First-principles data

1. abstraction reaction WO2Cl2 + SiCl3 → WO2Cl + SiCl4 in the gas phase: transition-state theory with Eckart tunneling on CCSD(T)//ωB97X-D3(BJ) (remark: not checked against measurements; strong spin-orbit coupling is left out; its basis overbinds saddles with such heavy atoms, so the barrier is probably too low) log10 k_HPL at 100 °C (k in cm³/molecule/s) -18.4, log10 k_HPL at 200 °C (k in cm³/molecule/s) -17.8, log10 k_HPL at 300 °C (k in cm³/molecule/s) -17.3, log10 k_HPL at 400 °C (k in cm³/molecule/s) -17.0
2. gas-phase proton-transfer reaction MoOCl3I + HI → MoOCl2I2 + HCl: transition-state theory with Eckart tunneling on CCSD(T)//ωB97X-D3(BJ) (remark: the same calculation in ωB97M-V missed its lab check on rates; its basis overbinds saddles with such heavy atoms, so the barrier is probably too low) log10 k_HPL at 100 °C (k in cm³/molecule/s) -19.7, log10 k_HPL at 200 °C (k in cm³/molecule/s) -18.5, log10 k_HPL at 300 °C (k in cm³/molecule/s) -17.6, log10 k_HPL at 400 °C (k in cm³/molecule/s) -17.1
3. gas-phase protolysis Ru(MeCp)2 + HI → Ru(MeCp)I + MeCpH, MeCpH: 1-methylcyclopentadiene: transition-state theory with Eckart tunneling on ωB97M-V//ωB97X-D3(BJ) (remark: this method missed its lab check on rates) log10 k_HPL at 100 °C (k in cm³/molecule/s) -30.0, log10 k_HPL at 200 °C (k in cm³/molecule/s) -25.7, log10 k_HPL at 300 °C (k in cm³/molecule/s) -23.5, log10 k_HPL at 400 °C (k in cm³/molecule/s) -22.0
4. the gas-phase ligand exchange Ni(dmap)2 + Si2H6 → NiH(dmap) + CH3N(CH3)CH2CH(CH3)OSiH2SiH3, dmap: 1-dimethylamino-2-propoxide: transition-state theory with Eckart tunneling on ωB97M-V//ωB97X-D3(BJ) (remark: not checked against measurements; needs a change of spin, so may be far slower; a path in another spin may be far faster) log10 of the HPL rate coefficient (cm³ molecule⁻¹ s⁻¹) on the triplet PES at 100 °C -17.4, log10 of the HPL rate coefficient (cm³ molecule⁻¹ s⁻¹) on the triplet PES at 200 °C -15.8, log10 of the HPL rate coefficient (cm³ molecule⁻¹ s⁻¹) on the triplet PES at 300 °C -15.5, log10 of the HPL rate coefficient (cm³ molecule⁻¹ s⁻¹) on the triplet PES at 400 °C -15.4
5. gas-phase abstraction MoH2(EtCp)2 + CH3 → MoH2(cyclo[C(CH2CH2)CHCHCHCH])(EtCp) + CH4: transition-state theory with Eckart tunneling on ωB97M-V//ωB97X-D3(BJ) (remark: not checked against measurements) log10 k_HPL at 100 °C (k in cm³/molecule/s) -20.5, log10 k_HPL at 200 °C (k in cm³/molecule/s) -19.2, log10 k_HPL at 300 °C (k in cm³/molecule/s) -18.3, log10 k_HPL at 400 °C (k in cm³/molecule/s) -17.5
6. gas-phase ligand-exchange reaction WH2F4 + AlH3 → WH3F3 + AlH2F: transition-state theory with Eckart tunneling on PW6B95-D3(BJ)//ωB97X-D3(BJ) (remark: not checked against measurements; in ωB97M-V at 300 °C it's limited by collisions, so only an upper bound; part of the path wasn't followed, so the barrier may be higher; overstated, as the saddle lies below the reactants; the pair may be trapped as a complex) log10 k_HPL at 100 °C (k in cm³/molecule/s) -9.4, log10 k_HPL at 200 °C (k in cm³/molecule/s) -9.3, log10 k_HPL at 300 °C (k in cm³/molecule/s) -9.3, log10 k_HPL at 400 °C (k in cm³/molecule/s) -9.4
7. gas-phase reaction HfCpCl3 + SiCl(OSiH3)3 → HfCl4 + Si(OSiH3)3(cyclo[CHCHCHCHCH]), second reactant: a molecular model of a chloride; surface modeled: silica: transition-state theory with Eckart tunneling on r2SCAN-D4//ωB97X-D3(BJ) (remark: not checked against measurements) log10 k_HPL at 100 °C (k in cm³/molecule/s) -46.9, log10 k_HPL at 200 °C (k in cm³/molecule/s) -40.7, log10 k_HPL at 300 °C (k in cm³/molecule/s) -36.6, log10 k_HPL at 400 °C (k in cm³/molecule/s) -33.7
8. gas-phase abstraction W((CH3)3CN)2(N(CH3)2)2 + OH → W(CH3C(CH2)(CH3)N)((CH3)3CN)(N(CH3)2)2 + H2O: transition-state theory with Eckart tunneling on PBE0-D3(BJ)//ωB97X-D3(BJ) (remark: not checked against measurements; overstated, as the saddle lies below the reactants) log10 k_HPL at 100 °C (k in cm³/molecule/s) -10.3, log10 k_HPL at 200 °C (k in cm³/molecule/s) -10.9, log10 k_HPL at 300 °C (k in cm³/molecule/s) -11.3, log10 k_HPL at 400 °C (k in cm³/molecule/s) -11.6
9. gas-phase ligand-exchange reaction ReCl5 + Zn(C2H5)2 → Re(C2H5)Cl4 + Zn(C2H5)Cl: transition-state theory with Eckart tunneling on PW6B95-D3(BJ)//ωB97X-D3(BJ) (ωB97X-V for some structures) (remark: not checked against measurements; overstated, as the saddle lies below the reactants; strong spin-orbit coupling is left out) log10 k_HPL at 100 °C (k in cm³/molecule/s) -12.5, log10 k_HPL at 200 °C (k in cm³/molecule/s) -13.2, log10 k_HPL at 300 °C (k in cm³/molecule/s) -13.6, log10 k_HPL at 400 °C (k in cm³/molecule/s) -13.8
10. the gas-phase protolysis RuHCl3 + H2 → RuH2Cl2 + HCl: transition-state theory with Eckart tunneling on PBE0-D3(BJ)//ωB97X-D3(BJ) (remark: the same calculation in ωB97M-V missed its lab check on rates; a ground state's spin is unsure; needs a change of spin, so may be far slower; a path in another spin may be far faster) log10 k (k in cm³ molecule⁻¹ s⁻¹, 100 °C, singlet path, high-pressure limit) -19.5, log10 k (k in cm³ molecule⁻¹ s⁻¹, 200 °C, singlet path, high-pressure limit) -17.7, log10 k (k in cm³ molecule⁻¹ s⁻¹, 300 °C, singlet path, high-pressure limit) -16.5, log10 k (k in cm³ molecule⁻¹ s⁻¹, 400 °C, singlet path, high-pressure limit) -15.7
11. gas-phase abstraction Cu(P(CH3)3)Cp + O → Cu(P(CH2)(CH3)2)Cp + OH: transition-state theory with Eckart tunneling on r2SCAN-D4//ωB97X-D3(BJ) (remark: not checked against measurements; in ωB97M-V at 300 °C it's limited by collisions, so only an upper bound; overstated, as the saddle lies below the reactants; the pair may be trapped as a complex) log10 k_HPL at 100 °C (k in cm³/molecule/s) -9.2, log10 k_HPL at 200 °C (k in cm³/molecule/s) -9.2, log10 k_HPL at 300 °C (k in cm³/molecule/s) -9.1, log10 k_HPL at 400 °C (k in cm³/molecule/s) -9.1
12. gas-phase metathesis reaction Hf(N(CH3)2)4 + Si2H6 ⟶ HfH(N(CH3)2)3 + CH3N(CH3)SiH2SiH3: transition-state theory with Eckart tunneling on PBE0-D3(BJ)//ωB97X-D3(BJ) (remark: not checked against measurements) log10 k_HPL at 100 °C (k in cm³/molecule/s) -18.5, log10 k_HPL at 200 °C (k in cm³/molecule/s) -18.0, log10 k_HPL at 300 °C (k in cm³/molecule/s) -17.6, log10 k_HPL at 400 °C (k in cm³/molecule/s) -17.2
13. the gas-phase abstraction Ru(C2H5)Cp(CO)2 + O → Ru(C2H4)Cp(CO)2 + OH: transition-state theory with Eckart tunneling on PW6B95-D3(BJ)//ωB97X-D3(BJ) (remark: not checked against measurements) log10 k_HPL at 100 °C (k in cm³/molecule/s) -11.5, log10 k_HPL at 200 °C (k in cm³/molecule/s) -11.7, log10 k_HPL at 300 °C (k in cm³/molecule/s) -11.7, log10 k_HPL at 400 °C (k in cm³/molecule/s) -11.8
14. formation of RhH(GeH3)Cl3 from RhCl3 and GeH4 by gas-phase oxidative addition: transition-state theory with Eckart tunneling on CCSD(T)//ωB97X-D3(BJ) (remark: the same calculation in ωB97M-V missed its lab check on rates; a ground state's spin is unsure; part of the path wasn't followed, so the barrier may be higher; overstated, as the saddle lies below the reactants; may be far slower at low pressure; its basis overbinds saddles with such heavy atoms, so the barrier is probably too low) log10 k_HPL at 100 °C (k in cm³/molecule/s) -9.5, log10 k_HPL at 200 °C (k in cm³/molecule/s) -9.5, log10 k_HPL at 300 °C (k in cm³/molecule/s) -9.7, log10 k_HPL at 400 °C (k in cm³/molecule/s) -10.0
15. the gas-phase protolysis PtH(MeCp)(CH3)2 + H2 → PtH2(MeCp)(CH3) + CH4: transition-state theory with Eckart tunneling on PBE0-D3(BJ)//ωB97X-D3(BJ) (remark: the same calculation in ωB97M-V missed its lab check on rates; part of the path wasn't followed, so the barrier may be higher) log10 k_HPL at 100 °C (k in cm³/molecule/s) -35.4, log10 k_HPL at 200 °C (k in cm³/molecule/s) -30.4, log10 k_HPL at 300 °C (k in cm³/molecule/s) -27.2, log10 k_HPL at 400 °C (k in cm³/molecule/s) -24.9
16. gas-phase reaction MoCl5 + Si(OH)(NH2)3 → Mo(OSi(NH2)3)Cl4 + HCl, second reactant: a molecular model of a silanol on nitride; surface modeled: silicon nitride: transition-state theory with Eckart tunneling on PBE0-D3(BJ)//ωB97X-D3(BJ) (remark: not checked against measurements; another of the model's groups binds in the highest saddle, which may lie too low; overstated, as the saddle lies below the reactants) log10 k_HPL at 100 °C (k in cm³/molecule/s) -12.5, log10 k_HPL at 200 °C (k in cm³/molecule/s) -13.5